We ran r2SCAN ΔSCF on r2SCAN+rVV10 geometries on a surface Ru atom (bonded to 6 Al and 4 Ru, and to N of the adsorbate; 0.2 Å above the adsorbate-free surface's top heavy atom) beside intact adsorbed HNEtMe on clean RuAl(110) slab (θ = 1.00 nm⁻²) (remark: its lab check passed, but had no case like this) and found that its Ru 3d5/2 binding energy shift relative to the substrate peak is 0.20 eV, its ΔBE_initial(Ru 3d5/2) vs. substrate peak is 0.32 eV and its final-state component of the Ru 3d5/2 CLS (referenced to the substrate line) is -0.12 eV.